Simulation summary

At the DFT-LDA level, ScAl3O6 (Cm, #8) (in the GaAl3O6 lattice) shows an electron effective mass of 0.48 m0. At the rev-vdW-DF2 level, MnPS3 (C2/m) (+0.75% uniaxial strain along [010]) shows an electron effective mass of 1.83 m0.